Calculated properties

With HSE06, we obtain for a dangling bond on a Ga atom bonded to three N, with Br added, near the interface of SiO<sub>2</sub> on the polar orientations of GaN (0.7 Å into the GaN from its (0001) gallium-face interface with SiO<sub>2</sub> (interface 1)) (remark: one site in one model; the site was built around H, so may be tight; a lower structure may be missing; the passivant doesn't stay bonded at the defect; the defect moves or rebonds away from this site; not checked against measurements) a binding energy (positive if bound) relative to a free Br atom (charge 0 before and after) of 2.98 eV, a binding energy (positive if bound) relative to a free Br atom (charge -1 before and after) of 3.14 eV, a binding energy (positive if bound) relative to a free Br atom (Fermi level at mid-gap of GaN) of 1.59 eV and a binding energy (positive if bound) relative to a free Br atom (Fermi level at the CBM of GaN) of 2.98 eV.